First-principles data

r2SCAN+rVV10 gives C2H5SH(ads) on clean Ru(0001) (coverage 0.99 per nm², intact) (remark: at best metastable, as a reacted form is lower in r2SCAN+rVV10) a net Bader charge of the adsorbate of 0.01 e and a ΔΦ of -1.14 eV.

B2GP-PLYP-D3(BJ)//ωB97X-D3(BJ) predicts that the gas-phase dissociative electron attachment e⁻ + 4-FC6H4NH2 → C6H6N (SMILES Nc1cc[c]cc1) + F⁻ (parent molecule: 4-fluoroaniline) (remark: not checked against measurements) has a reaction threshold energy from thermochemistry at 0 K of 2.05 eV.

HSE06 + Boltzmann transport with a constant relaxation time predicts that NaBa$_2$O in Cmme (r2SCAN structure, axes a < c < b) (remark: the same calculation in r2SCAN missed its lab check on Hall coefficients for a constant mean free path; without dispersion, so weakly bound layers or chains may lie too far apart) has a weak-field ordinary Hall coefficient at 295 K with the magnetic field along the a axis of 5.06 ×10⁻¹⁰ m³/C, an ordinary R$_H$ (B ∥ b, B → 0, 295 K) of -5.64 ×10⁻¹⁰ m³/C, an ordinary Hall resistivity per unit field ρ$_H$/B at 295 K for weak B along c (negative for electron-like conduction) of -7.07 ×10⁻¹⁰ m³/C and a directionally averaged low-field Hall coefficient R$_0$ at T = 295 K of -2.55 ×10⁻¹⁰ m³/C.

PBEsol ΔSCF on HSE06 geometries predicts that the mean line of the regular In atoms inside the amorphous In3GaZn2O8 in a stack of a-HfO$_2$/a-In$_3$GaZn$_2$O$_8$ stack (remark: one small model of the interface) has a ΔE$_B$(In 3d) relative to InCl$_3$(g) (solid from E$_{VBM}$ of a-In$_3$GaZn$_2$O$_8$, gas from E$_{vac}$) of -9.99 eV.

r2SCAN + Boltzmann transport with a constant mean free path predicts that Au2InGa2 in P63/mmc (r2SCAN structure) (remark: this method missed its lab check; the bands' parts of the mean Hall coefficient nearly cancel, so unequal scattering could change even its sign) has a Hall carrier density at 295 K from the absolute value of the average Hall coefficient of 11.5 ×10²² cm⁻³ and a Hall-effect mobility at 295 K per nm of carrier mean free path of 0.442 cm²/(V s).

r2SCAN predicts that copper diffusing interstitially in zincite (zinc(II) oxide) (path: the lowest for long-range travel within one plane, charge +1) (remark: not checked against measurements) has a diffusion barrier of 0.47 eV.

PBEsol + Boltzmann transport with a constant mean free path gives naldrettite (Pd$_2$Sb) (r2SCAN structure, axes a < c < b) (remark: the same calculation in r2SCAN missed its lab check; a component's sign depends on the scattering that is assumed) a weak-field ordinary Hall coefficient at 295 K with the magnetic field along the a axis of -11.3 ×10⁻¹⁰ m³/C, an ordinary R$_H$ (B ∥ b, B → 0, 295 K) of 5.02 ×10⁻¹⁰ m³/C, an ordinary Hall resistivity per unit field ρ$_H$/B at 295 K for weak B along c (negative for electron-like conduction) of 3.01 ×10⁻¹⁰ m³/C and a directionally averaged low-field Hall coefficient R$_0$ at T = 295 K of -1.09 ×10⁻¹⁰ m³/C.

ωB97X-D3(BJ) gives the post-reaction complex for the gas-phase ligand metathesis RhCl(PF3)2 + Si2H6 → RhH(PF3)2 + SiH3SiH2Cl (S = 0) a Si-Cl bond distance (bond that forms during the reaction) of 2.06 Å and a Si-Cl MBO (bond formed on reaction) of 1.12.

LDA predicts that a (111) superlattice of perovskite SrTiO3 and CaZrO3 (3 and 1 cation planes in turn, stress-free) (remark: not checked against measurements) has a total energy relative to the perovskite end members (0.75 SrTiO$_3$ + 0.25 CaZrO$_3$) of 107.1 meV per formula unit.

PBEsol predicts that anatase TiO$_2$ co-doped with 2 La on Ti and 2 F on O sites per 8 formula units (lowest arrangement found, stress-free, space group P-1, the ideal anatase cell's axes a ≤ b, single domain at 0 K and fixed strain) (remark: the same calculation in r2SCAN+rVV10 missed its lab check; the anatase cell is partly reconstructed) has a large-signal ε$_r$ (E ∥ b, ±1 MV/cm) of 66.5, a b-axis polarisation at 1 MV/cm relative to zero field of 5.80 μC/cm² and a stored energy density ∫E dP from 0 to 1 MV/cm along b of 2.81 J/cm³.

r2SCAN gives an O atom (bonded to 4 In; to 3 In without the defect; 3.17 Å from the defect) at interstitial H (charge -1; as a hydroxyl; nearest metals In at 2.7 Å, In at 2.9 Å, In at 2.9 Å, In at 3.0 Å and In at 3.2 Å) in amorphous In2O3 (remark: not checked against measurements; a learned potential made the glass; the structure isn't a minimum in HSE06; it may ionize in a larger cell; metals trap two of the electrons, and in HSE06 such forms are almost never as stable as charge +1; includes a lasting rearrangement of the glass; without the cell's charged background, about 0.2 eV higher per unit of positive charge; with the core hole its sign may differ) an initial-state contribution to the O 1s binding energy shift from the average over O atoms in the defect-free film of 0.25 eV and an initial-state contribution to the O 1s binding energy shift, referenced to the same atom with no defect present of 0.20 eV.

r2SCAN gives ordered Ge-for-Si substitution (1 per 32 Si sites) in Si (elemental silicon) in Fd-3m (neutral Si31Ge cell of symmetry I-43m, in shear on (111) along [11-2], other stresses relaxed) a relative change in shear-plane spacing at 21% shear strain of 0.1 %, a relative change in shear-plane spacing at 24.5% shear strain of 0.0 %, a relative change in shear-plane spacing at 28% shear strain of -0.3 %, a relative change in shear-plane spacing at 31.5% shear strain of -0.6 %, a relative change in shear-plane spacing at 33.2% shear strain of -0.8 % and a relative change in shear-plane spacing at 34.1% shear strain of -0.9 %.

PBEsol ΔSCF on HSE06 geometries predicts that a C atom (bonded to 1 F at 1.43 Å and 3 Si at 1.88 to 1.90 Å; bonded to the added F; 0.8 Å into the 4H-SiC from the interface at the C face (000-1) of 4H-SiC) at a C dangling bond (backed by three Si) with added F (charge -2; 0.1 Å into the 4H-SiC from the interface at the C face (000-1) of 4H-SiC) in a stack of 4H-SiC/SiO$_2$ heterostructure formed on the polar faces (model no. 3) (remark: atoms' shifts narrowly missed their lab check; one small model of the interface) has a C 1s CLS vs. the same atom with the defect absent of 0.73 eV, an initial-state term of ΔE$_B$(C 1s) relative to the same atom in the defect-free model of 0.75 eV and a final-state term of ΔE$_B$(C 1s) relative to the same atom in the defect-free model of -0.02 eV.

HSE06 gives an O vacancy near the interface of monoclinic HfO2(001) on amorphous SiO2 (2.5 Å into the monoclinic HfO2 from interface 1, at a site bonded to 4 Hf) (remark: one site in one model; this method missed its lab check) an ε(0/-1) − E$_{VBM}$, a-SiO$_2$ of 5.64 eV, a CTL (0/-1) depth below the a-SiO$_2$ CBM of 1.83 eV, a CTL (-1/-2) relative to the m-HfO$_2$ VBM of 5.50 eV, a (-1/-2) charge transition level below the CBM of monoclinic HfO$_2$ of 0.19 eV, an ε(-1/-2) − E$_{VBM}$, a-SiO$_2$ of 6.05 eV and a CTL (-1/-2) depth below the a-SiO$_2$ CBM of 1.43 eV.

r2SCAN predicts that a Zn atom (bonded to 4 O; 2.35 Å from the defect) at an O vacancy holding one H (charge -1; as H on metal; the missing O was bonded to 1 In, 1 Ga and 2 Zn; nearest metals In at 1.7 Å, In at 2.1 Å, Zn at 2.2 Å, Ga at 2.7 Å and Zn at 3.2 Å) in amorphous 1:1:2 indium-gallium-zinc oxide (remark: such values missed their lab check; a learned potential made the glass; metals trap two of the electrons, and in HSE06 such forms are almost never as stable as charge +1; includes a lasting rearrangement of the glass) has a QCC C_Q for Zn-67 of 29.9 MHz and an electric field gradient asymmetry parameter of 0.55.

LDA gives rutile TiO2 with 1 Y for Ti and 1 P for Ti in 8 formula units (lowest arrangement found, stress-free, space group P1, the ideal rutile cell's axes a ≤ b) (remark: not checked against measurements; the cell is polar, so this may be a frozen ferroelectric's response; undoped rutile TiO2 comes out much too soft; includes local shifts around the defects) a polarization P from ionic displacements and formal charges of 33.2 μC/cm².

rev-vdW-DF2 with spin-orbit coupling gives a 5-layer stack of MoS2 in AbA BcB CbC BcB CbC stacking (sites lettered from the bottom, anions in capitals) (remark: not checked against measurements) a difference in mean electrostatic potential at the atomic sites (layer 2 minus layer 1, counted from the bottom) of -53.0 mV, a difference in mean electrostatic potential at the atomic sites (layer 3 minus layer 2, counted from the bottom) of -1.6 mV, a difference in mean electrostatic potential at the atomic sites (layer 4 minus layer 3, counted from the bottom) of -0.1 mV and a difference in mean electrostatic potential at the atomic sites (layer 5 minus layer 4, counted from the bottom) of -8.7 mV.

transition-state theory on HSE06-D3(BJ)//r2SCAN+rVV10 gives the reaction O-H* + HfCl4 → O-HfCl3* + HCl at a full inhibitor layer of acetylacetone (enol) (bound by Hacac + OH* → C5H7O2* + H2O; 3.6 per nm²) on amorphous Al$_2$O$_3$ with 7.2×10¹⁴ OH/cm² (1.11 nm² cell, gas at 10 Pa) (remark: not checked against measurements; one patch of a glass that a learned potential made; the slab has a lower form; with estimated vibrations) a log10(k/s⁻¹) from the adsorbed state at 250 °C of -9.9.

r2SCAN predicts that wurtzite GaN with 4.17% Mg and 4.17% Ti on the cation sublattice (stress-free, one quasi-random Ga44Mg2Ti2N48 cell, uniform polarization reversal through the layered hexagonal structure) (remark: the same calculation in r2SCAN+rVV10 missed its lab check; real films switch at far lower fields) has a theoretical intrinsic coercivity from the steepest slope of the polarization-reversal path, forward of 37.1 MV/cm and an intrinsic E$_c$ from the steepest slope of the path (backward) of 36.6 MV/cm.

B2GP-PLYP-D3(BJ)//ωB97X-D3(BJ) predicts that the reaction GeCl$_3$(NCO)(g) + e⁻ → GeCl$_3$⁻(g) + NCO(g) (remark: not checked against measurements) has a reaction threshold energy from thermochemistry at 0 K of 0.23 eV.

ωB97M-V//ωB97X-D3(BJ) predicts that the reaction MnCl$_2$(g) + e⁻ → MnCl⁺(g) + Cl⁻(g) + e⁻ (remark: not checked against measurements) has a reaction threshold energy from thermochemistry at 0 K of 8.78 eV.

harmonic transition-state theory on rev-vdW-DF2 gives Rh(acac)3(ad) → Rh(acac)2(ad) + acac(ad) at the rhodium (211) surface (acac: acetylacetonate) (remark: this method missed its lab check on barriers; DFT didn't follow the whole path) a log10 of the forward rate constant in s⁻¹ at 200 °C of 2.1, a log10 of the forward rate constant in s⁻¹ at 300 °C of 3.8, a log10 of the forward rate constant in s⁻¹ at 400 °C of 5.0, a lg(k$_{rev}$/s⁻¹) at 300 °C, site-normalised, unit coverages of -18.6 and a log10 of the reactive uptake coefficient per gas-surface collision at T = 300 °C of 0.0.

ωB97M-V/SMD//B3LYP-D4 with 12 explicit outer waters gives the aqueous half-reaction [Mn(NH3)(H2O)5]³⁺ + e⁻ ⇌ [Mn(NH3)(H2O)5]²⁺ (remark: the method's mean absolute error on like measurements is 0.19 V) a standard reduction potential vs. SHE of 1.46 V.

RPBE//rev-vdW-DF2 predicts that Ru-covered RuAl(100) surface with Al termination (atomic Ru adlayer) (1.07 nm² cell) (remark: not checked against measurements; lies above a mixture of thinner and denser layers in rev-vdW-DF2) has a mean formation energy per adsorbate at 3.7 per nm², against Ru(s) of 0.97 eV, a mean formation energy per adsorbate at 5.6 per nm², against Ru(s) of 0.90 eV, a mean formation energy per adsorbate at 7.4 per nm², against Ru(s) of 0.82 eV, a mean formation energy per adsorbate at 9.3 per nm², against Ru(s) of 0.74 eV, a mean formation energy per adsorbate at 14.9 per nm², against Ru(s) of 0.55 eV and a mean formation energy per adsorbate at 18.6 per nm², against Ru(s) of 0.47 eV.

r2SCAN + transition-state theory with r2SCAN vibrations predicts that the Si adatom on the CuAl$_2$-type Ta$_2$Si(211) surface with Si termination (top atoms shifted to the lowest form found in the cut's own cell) (remark: this method missed its lab check on pure metals' adatoms; this form of the face wouldn't be stable in equilibrium) has a log₁₀(D$_∥$ / cm² s⁻¹) of the defect at 300 °C, parallel to [-111] of -11.5.

r2SCAN+rVV10 gives the etch step *IrCl3 + *Cl → IrCl4(g) (the Ir is an adatom, and takes Cl from the terrace) on Ir(111) with a terrace Cl coverage of 3.9 nm⁻² (1.02 nm² cell) a r(Ir-Cl) at the TS, bond formed of 2.74 Å, an interatomic Ir-Cl distance in the activated complex (bond cleaved by the reaction) of 4.34 Å and a lower-bound estimate of the imaginary harmonic frequency at the transition state of 106 1/cm.

PBE0-D3(BJ)/SMD//B3LYP-D4 gives OH⁻-mediated Si–N bond breaking in the Si(NH$_2$)$_2$F-NHSiH$_3$ cluster model of silicon nitride in water (2 further explicit waters, etchant at 1 mol/L, associative path) (remark: this method missed its lab check) a G$_{rel}$ of the reactant complex (RC) at 25 °C, with the infinitely separated reactants set to zero of 24.2 kJ/mol, a ΔG‡(TS1) vs. separated reactants (Si–O formation + H transfer, 25 °C) of 53.8 kJ/mol, a ΔG(INT1, adduct) at 25 °C relative to separated reactants of -10.5 kJ/mol, a ΔG of TS2 vs. separated reactants (H transfer, 25 °C) of 24.4 kJ/mol, a Gibbs free energy change from the separated reactants to the second intermediate, an adduct, at 25 °C of 23.9 kJ/mol and a ΔG(isolated reactants → TS3) at 25 °C with Si-N bond breaking and H transfer in TS3 of 25.9 kJ/mol.

RPBE on r2SCAN+rVV10 geometries gives a P4mm PbTiO$_3$(001) ferroelectric capacitor with RuO$_2$-terminated SrRuO$_3$(001) top and bottom electrodes in short circuit (17 cation planes thick, ending in PbO, at -1% biaxial strain, cubic perovskite SrRuO3 strained to fit the film, abrupt single-domain model) (remark: the same calculation in r2SCAN+rVV10 missed its lab check; sensitive to spin; carriers spilled into the film in r2SCAN+rVV10, so barriers and fields reflect a pinned band edge, not the interface; includes any change in the interface's bonding) a switching-induced shift of the electron injection barrier (P away from minus toward the electrode) of 1.38 eV.

r2SCAN+rVV10 predicts that CF$_3$COOH adsorbate on the clean (110) surface of tungsten (coverage 0.88 per nm², intact) (remark: this method missed its lab check) has an energy of adsorption, negative when adsorption is favorable of -2.50 eV.

r2SCAN+rVV10 gives the etch step *MoO2 + *F → MoO2F(g) (the Mo is an adatom, and takes F from the terrace) on Mo(110) with 3.6 F per nm² on its terrace (1.12 nm² cell) a ZPVE correction to the reaction barrier of -0.02 eV.

HSE06 ΔSCF on r2SCAN+rVV10 geometries gives an O atom (bonded to C; 5.3 Å above the adsorbate-free surface's top heavy atom) of intact adsorbed Mo(CO)6 on bare monoclinic HfO2(-111) (coverage 0.76 per nm²) (remark: not checked against measurements) a core-level O 1s binding-energy shift (relative to O bonded to C in gaseous hexacarbonylmolybdenum) of -1.87 eV.

r2SCAN+rVV10 gives H$_2$O on the bare TiN(100) surface (coverage 0.86 per nm², intact) a net Bader charge of the adsorbate of -0.01 e and a ΔΦ of -0.13 eV.